Relaxed structures from a DFT study of Fe on C's site in C (Fd-3m)

They can include metastable forms and reference structures, such as a clean host or a free molecule. Learned potentials proposed many of the starting structures, and made any amorphous part.

A periodic cell (C511Fe), relaxed in r2SCAN:
512
Lattice="0 0 14.239 0 -14.239 0 14.239 0 0" pbc="T T T"
C 1.792 -12.457 0.012
C 5.339 -12.459 0.001
C 8.886 -12.46 0.013
C 12.458 -12.459 0.004
C 0.005 -10.673 0.01
C 3.563 -10.677 0.003
C 7.117 -10.678 0.001
C 10.678 -10.678 0.004
C 1.782 -8.896 0.002
C 5.34 -8.898 0.001
C 8.898 -8.899 0
C 12.46 -8.886 0.013
C 0.001 -7.115 0.003
C 3.56 -7.118 0.001
C 7.119 -7.119 0
C 10.678 -7.117 0.001
C 1.781 -5.338 0.001
C 5.339 -5.339 0
C 8.897 -5.34 0.001
C 12.458 -5.339 0.001
C 0 -3.561 0.001
C 3.559 -3.56 0
C 7.118 -3.561 0.001
C 10.677 -3.563 0.003
C 1.78 -1.78 0
C 5.338 -1.781 0.001
C 8.896 -1.782 0.002
C 12.457 -1.792 0.012
C 0 0 0.003
C 3.561 0 0.001
C 7.115 -0.001 0.003
C 10.673 -0.005 0.01
C 11.567 -13.35 0.894
C 0.893 -13.349 0.894
C 4.45 -13.349 0.891
C 8.001 -13.349 0.897
C 2.677 -11.568 0.897
C 6.228 -11.568 0.891
C 9.785 -11.569 0.894
C 13.35 -11.567 0.894
C 0.893 -9.785 0.896
C 4.451 -9.788 0.891
C 8.008 -9.788 0.89
C 11.568 -9.786 0.894
C 2.671 -8.007 0.891
C 6.229 -8.008 0.89
C 9.788 -8.008 0.89
C 13.349 -8.001 0.897
C 0.891 -6.227 0.891
C 4.45 -6.229 0.89
C 8.008 -6.229 0.89
C 11.568 -6.228 0.891
C 9.787 -4.451 0.891
C 13.349 -4.45 0.891
C 2.67 -4.449 0.89
C 6.228 -4.45 0.89
C 0.89 -2.67 0.89
C 4.449 -2.67 0.89
C 8.007 -2.671 0.891
C 11.568 -2.677 0.897
C 2.67 -0.89 0.89
C 6.227 -0.891 0.891
C 9.785 -0.893 0.896
C 13.349 -0.893 0.894
C 0.001 -12.458 1.782
C 3.563 -12.458 1.783
C 7.115 -12.459 1.783
C 10.677 -12.459 1.782
C 1.783 -10.677 1.784
C 5.339 -10.678 1.781
C 8.897 -10.678 1.781
C 12.459 -10.677 1.782
C 0.001 -8.895 1.784
C 3.56 -8.898 1.781
C 7.119 -8.898 1.78
C 10.678 -8.897 1.781
C 1.78 -7.118 1.781
C 5.339 -7.119 1.78
C 8.898 -7.119 1.78
C 12.459 -7.115 1.783
C 0 -5.339 1.781
C 3.56 -5.339 1.78
C 7.118 -5.339 1.78
C 10.678 -5.34 1.781
C 1.78 -3.56 1.78
C 5.339 -3.56 1.78
C 8.898 -3.561 1.781
C 12.458 -3.563 1.783
C 0 -1.781 1.781
C 3.559 -1.78 1.78
C 7.118 -1.781 1.781
C 10.677 -1.783 1.784
C 1.781 0 1.781
C 5.339 0 1.781
C 8.895 -0.001 1.784
C 12.458 -0.001 1.782
C 2.671 -13.349 2.671
C 6.227 -13.349 2.671
C 9.787 -13.349 2.671
C 13.349 -13.349 2.671
C 0.891 -11.568 2.671
C 4.451 -11.568 2.671
C 8.007 -11.568 2.671
C 11.568 -11.568 2.671
C 2.671 -9.788 2.671
C 6.229 -9.788 2.67
C 9.787 -9.788 2.67
C 13.349 -9.787 2.671
C 0.891 -8.007 2.671
C 4.45 -8.008 2.67
C 8.008 -8.008 2.669
C 11.568 -8.007 2.671
C 2.67 -6.229 2.67
C 6.229 -6.229 2.67
C 9.788 -6.229 2.67
C 13.349 -6.227 2.671
C 11.568 -4.451 2.671
C 0.89 -4.449 2.67
C 4.449 -4.449 2.67
C 8.008 -4.45 2.67
C 2.67 -2.67 2.669
C 6.228 -2.67 2.67
C 9.787 -2.671 2.671
C 13.349 -2.671 2.671
C 0.891 -0.891 2.67
C 4.449 -0.89 2.67
C 8.007 -0.891 2.671
C 11.568 -0.891 2.671
C 1.781 -12.459 3.559
C 5.339 -12.459 3.559
C 8.897 -12.459 3.559
C 12.458 -12.459 3.559
C 0 -10.678 3.56
C 3.56 -10.678 3.56
C 7.118 -10.678 3.559
C 10.678 -10.678 3.559
C 1.781 -8.898 3.56
C 5.339 -8.898 3.559
C 8.897 -8.898 3.559
C 12.458 -8.897 3.559
C 0 -7.118 3.56
C 3.56 -7.119 3.56
C 7.118 -7.119 3.559
C 10.678 -7.118 3.559
C 1.78 -5.339 3.559
C 5.339 -5.339 3.559
C 8.898 -5.339 3.559
C 12.459 -5.339 3.559
C 0 -3.561 3.559
C 3.56 -3.56 3.559
C 7.118 -3.56 3.56
C 10.678 -3.561 3.56
C 1.781 -1.781 3.559
C 5.339 -1.78 3.559
C 8.897 -1.781 3.56
C 12.458 -1.781 3.559
C 0 -0.001 3.559
C 3.56 0 3.559
C 7.118 0 3.56
C 10.678 -0.001 3.56
C 0.891 -13.349 4.448
C 4.451 -13.349 4.448
C 8.007 -13.349 4.448
C 11.568 -13.349 4.448
C 2.671 -11.568 4.448
C 6.227 -11.568 4.448
C 9.787 -11.568 4.448
C 13.349 -11.568 4.448
C 0.891 -9.788 4.449
C 4.449 -9.788 4.449
C 8.007 -9.788 4.447
C 11.568 -9.787 4.448
C 2.67 -8.008 4.45
C 6.228 -8.008 4.449
C 9.787 -8.007 4.447
C 13.349 -8.007 4.448
C 0.89 -6.229 4.449
C 4.449 -6.229 4.449
C 8.008 -6.229 4.449
C 11.568 -6.227 4.448
C 13.349 -4.451 4.448
C 2.67 -4.45 4.449
C 6.229 -4.449 4.449
C 9.788 -4.449 4.449
C 0.891 -2.671 4.447
C 4.45 -2.67 4.449
C 8.008 -2.67 4.45
C 11.568 -2.671 4.448
C 2.671 -0.891 4.447
C 6.229 -0.89 4.449
C 9.787 -0.891 4.449
C 13.349 -0.891 4.448
C 0.001 -12.459 5.337
C 3.563 -12.459 5.335
C 7.115 -12.458 5.335
C 10.677 -12.458 5.337
C 1.781 -10.678 5.337
C 5.339 -10.678 5.338
C 8.895 -10.677 5.335
C 12.458 -10.677 5.337
C 0 -8.897 5.337
C 3.559 -8.898 5.339
C 7.118 -8.898 5.338
C 10.677 -8.896 5.335
C 1.78 -7.119 5.339
C 5.339 -7.119 5.339
C 8.898 -7.118 5.338
C 12.458 -7.115 5.335
C 0 -5.34 5.338
C 3.56 -5.339 5.339
C 7.118 -5.339 5.339
C 10.678 -5.339 5.338
C 1.78 -3.561 5.338
C 5.339 -3.56 5.339
C 8.898 -3.56 5.339
C 12.459 -3.563 5.335
C 0.001 -1.783 5.335
C 3.56 -1.781 5.338
C 7.119 -1.78 5.339
C 10.678 -1.781 5.337
C 1.783 -0.001 5.335
C 5.339 0 5.338
C 8.897 0 5.337
C 12.459 -0.001 5.337
C 13.35 -13.35 6.225
C 2.677 -13.349 6.222
C 6.228 -13.349 6.227
C 9.785 -13.349 6.225
C 0.893 -11.569 6.225
C 4.45 -11.568 6.227
C 8.001 -11.568 6.222
C 11.567 -11.567 6.225
C 2.67 -9.788 6.229
C 6.227 -9.788 6.227
C 9.785 -9.785 6.223
C 13.349 -9.786 6.225
C 0.89 -8.008 6.229
C 4.449 -8.008 6.229
C 8.007 -8.007 6.228
C 11.568 -8.001 6.222
C 2.67 -6.229 6.229
C 6.228 -6.229 6.228
C 9.787 -6.227 6.227
C 13.349 -6.228 6.227
C 0.891 -4.451 6.227
C 11.568 -4.45 6.227
C 4.45 -4.45 6.228
C 8.008 -4.449 6.229
C 2.671 -2.671 6.228
C 6.229 -2.67 6.229
C 9.788 -2.67 6.229
C 13.349 -2.677 6.222
C 0.893 -0.893 6.223
C 4.451 -0.891 6.227
C 8.008 -0.89 6.229
C 11.568 -0.893 6.225
C 1.792 -12.46 7.106
C 5.339 -12.459 7.118
C 8.886 -12.457 7.106
C 12.458 -12.459 7.114
C 0 -10.678 7.115
C 3.561 -10.678 7.118
C 7.115 -10.677 7.116
C 10.673 -10.673 7.108
C 1.78 -8.899 7.119
C 5.338 -8.898 7.118
C 8.896 -8.896 7.116
C 12.457 -8.886 7.106
C 0 -7.117 7.118
C 3.559 -7.119 7.118
C 7.118 -7.118 7.118
C 10.677 -7.115 7.116
C 1.781 -5.34 7.118
C 5.339 -5.339 7.118
C 8.897 -5.338 7.118
C 12.458 -5.339 7.118
C 0.001 -3.563 7.116
C 3.56 -3.561 7.118
C 7.119 -3.56 7.118
C 10.678 -3.561 7.118
C 1.782 -1.782 7.116
C 5.34 -1.781 7.118
C 8.898 -1.78 7.119
C 12.46 -1.792 7.106
C 0.005 -0.005 7.108
C 3.563 -0.001 7.116
C 7.117 0 7.118
C 10.678 0 7.115
C 0.913 -13.351 7.985
C 4.451 -13.349 8.007
C 8.004 -13.349 8.006
C 11.569 -13.348 8
C 2.674 -11.569 8.006
C 6.227 -11.568 8.007
C 9.765 -11.567 7.985
C 13.348 -11.569 8
C 0.89 -9.789 8.009
C 4.45 -9.788 8.008
C 8.003 -9.785 8.006
C 11.567 -9.765 7.985
C 2.67 -8.008 8.009
C 6.227 -8.007 8.008
C 9.785 -8.003 8.006
C 13.349 -8.005 8.006
C 0.891 -6.228 8.008
C 4.449 -6.229 8.008
C 8.007 -6.227 8.008
C 11.568 -6.228 8.007
C 2.671 -4.451 8.008
C 9.787 -4.45 8.008
C 13.349 -4.451 8.007
C 6.229 -4.449 8.008
C 0.893 -2.676 8.006
C 4.451 -2.671 8.008
C 8.008 -2.67 8.009
C 11.568 -2.674 8.006
C 2.675 -0.893 8.006
C 6.228 -0.891 8.008
C 9.789 -0.89 8.009
C 13.35 -0.913 7.985
C 0.027 -12.468 8.871
C 3.562 -12.459 8.898
C 7.116 -12.458 8.898
C 10.651 -12.45 8.871
C 1.783 -10.678 8.898
C 5.339 -10.678 8.898
C 8.888 -10.673 8.894
C 12.45 -10.651 8.871
C 0 -8.895 8.898
C 3.561 -8.897 8.898
C 7.115 -8.895 8.897
C 10.673 -8.888 8.894
C 1.781 -7.117 8.898
C 5.339 -7.118 8.898
C 8.895 -7.115 8.897
C 12.458 -7.116 8.898
C 0 -5.339 8.898
C 3.56 -5.34 8.898
C 7.118 -5.339 8.898
C 10.678 -5.339 8.898
C 1.783 -3.563 8.897
C 5.339 -3.561 8.898
C 8.897 -3.561 8.898
C 12.459 -3.562 8.898
C 0.005 -1.79 8.894
C 3.563 -1.783 8.897
C 7.117 -1.781 8.898
C 10.678 -1.783 8.898
C 1.79 -0.005 8.894
C 5.339 -0.001 8.898
C 8.895 0 8.898
C 12.468 -0.027 8.871
C 13.458 -13.458 9.679
C 11.459 -11.459 9.679
C 2.674 -13.35 9.787
C 6.228 -13.349 9.788
C 9.78 -13.348 9.789
C 0.898 -11.569 9.789
C 4.45 -11.568 9.788
C 8.004 -11.567 9.787
C 2.674 -9.786 9.789
C 6.227 -9.787 9.788
C 9.765 -9.765 9.787
C 13.348 -9.78 9.789
C 0.893 -8.005 9.789
C 4.45 -8.007 9.789
C 8.001 -8.001 9.788
C 11.567 -8.005 9.787
C 2.671 -6.228 9.789
C 6.227 -6.227 9.789
C 9.787 -6.228 9.788
C 13.349 -6.228 9.788
C 0.891 -4.451 9.788
C 4.451 -4.451 9.789
C 8.007 -4.45 9.789
C 11.568 -4.45 9.788
C 2.677 -2.677 9.788
C 6.228 -2.671 9.789
C 9.785 -2.674 9.789
C 13.35 -2.674 9.787
C 0.913 -0.913 9.787
C 4.451 -0.891 9.788
C 8.004 -0.893 9.789
C 11.569 -0.898 9.789
C 1.784 -12.459 10.679
C 5.339 -12.459 10.679
C 8.894 -12.459 10.679
Fe 12.458 -12.459 10.679
C 0.027 -10.651 10.688
C 3.562 -10.677 10.679
C 7.116 -10.677 10.679
C 10.651 -10.651 10.67
C 1.792 -8.886 10.68
C 5.339 -8.897 10.679
C 8.886 -8.886 10.677
C 12.458 -8.894 10.679
C 0.001 -7.116 10.679
C 3.563 -7.115 10.679
C 7.115 -7.115 10.678
C 10.677 -7.116 10.679
C 1.781 -5.339 10.679
C 5.339 -5.339 10.679
C 8.897 -5.339 10.679
C 12.458 -5.339 10.679
C 0.001 -3.562 10.679
C 3.563 -3.563 10.678
C 7.115 -3.563 10.679
C 10.677 -3.562 10.679
C 1.792 -1.792 10.677
C 5.339 -1.781 10.679
C 8.886 -1.792 10.68
C 12.458 -1.784 10.679
C 0.027 -0.027 10.67
C 3.562 -0.001 10.679
C 7.116 -0.001 10.679
C 10.651 -0.027 10.688
C 8.004 -13.35 11.57
C 0.898 -13.348 11.569
C 4.45 -13.349 11.569
C 2.674 -11.567 11.57
C 6.228 -11.568 11.569
C 9.78 -11.569 11.569
C 0.913 -9.765 11.571
C 4.451 -9.787 11.57
C 8.004 -9.786 11.569
C 11.569 -9.78 11.569
C 2.677 -8.001 11.57
C 6.228 -8.007 11.569
C 9.785 -8.005 11.569
C 13.35 -8.005 11.57
C 0.891 -6.228 11.57
C 4.451 -6.227 11.569
C 8.007 -6.228 11.569
C 11.568 -6.228 11.569
C 2.671 -4.45 11.569
C 6.227 -4.451 11.569
C 9.787 -4.451 11.57
C 13.349 -4.45 11.569
C 0.893 -2.674 11.569
C 4.45 -2.671 11.569
C 8.001 -2.677 11.57
C 11.567 -2.674 11.57
C 2.674 -0.893 11.569
C 6.227 -0.891 11.57
C 9.765 -0.913 11.571
C 13.348 -0.898 11.569
C 11.459 -13.458 11.678
C 13.458 -11.459 11.678
C 3.562 -12.458 12.46
C 7.116 -12.459 12.46
C 10.651 -12.468 12.487
C 0.027 -12.45 12.486
C 1.79 -10.673 12.464
C 5.339 -10.678 12.46
C 8.895 -10.678 12.46
C 12.468 -10.651 12.486
C 0.005 -8.888 12.464
C 3.563 -8.896 12.46
C 7.117 -8.897 12.46
C 10.678 -8.895 12.46
C 1.783 -7.115 12.46
C 5.339 -7.118 12.46
C 8.897 -7.117 12.46
C 12.459 -7.116 12.46
C 0 -5.339 12.46
C 3.56 -5.339 12.46
C 7.118 -5.34 12.46
C 10.678 -5.339 12.46
C 1.781 -3.561 12.46
C 5.339 -3.561 12.46
C 8.895 -3.563 12.46
C 12.458 -3.562 12.46
C 0 -1.783 12.459
C 3.561 -1.781 12.46
C 7.115 -1.783 12.46
C 10.673 -1.79 12.464
C 1.783 0 12.459
C 5.339 -0.001 12.46
C 8.888 -0.005 12.464
C 12.45 -0.027 12.486
C 6.228 -9.788 13.35
C 9.788 -9.789 13.349
C 8.008 -8.008 13.349
C 6.229 -6.229 13.349
C 9.787 -6.228 13.35
C 0.891 -4.45 13.35
C 4.449 -4.449 13.349
C 2.67 -2.67 13.349
C 0.89 -0.89 13.349
C 4.45 -0.891 13.35
C 9.765 -13.35 13.373
C 2.674 -13.349 13.352
C 6.227 -13.349 13.35
C 13.348 -13.348 13.358
C 0.913 -11.567 13.373
C 4.451 -11.568 13.35
C 8.004 -11.569 13.352
C 11.569 -11.569 13.358
C 2.675 -9.785 13.352
C 13.35 -9.765 13.373
C 0.893 -8.003 13.352
C 4.451 -8.007 13.35
C 11.568 -8.005 13.352
C 2.671 -6.227 13.35
C 13.349 -6.228 13.35
C 8.007 -4.451 13.35
C 11.568 -4.451 13.35
C 6.227 -2.671 13.35
C 9.785 -2.676 13.352
C 13.349 -2.674 13.352
C 8.003 -0.893 13.352
C 11.567 -0.913 13.373
